First-principles data

Al-vacancy defect near the interface between Al2O3 and Al0.25Ga0.75N(0001), 6.0 Å deep in Al0.25Ga0.75N from interface 1, the Ga-polar (0001) face of Al0.25Ga0.75N in contact with Al2O3, 4-fold N coordinated
functional: HSE
remark: one site in one model; a metastable level; the defect moves or rebonds away from this site; a broken-symmetry spin state; this method missed its lab check; includes rebonding
ε_vert(+2→+1) − E_VBM(Al0.25Ga0.75N): 2.80 eV
reorganisation energy released in charge state +1 after vertical charge transition from +2: 1.55 eV
ΔQ = (Σ m_i ΔR_i²)^½ between charge states +2 and +1: 10.9 amu^½ Å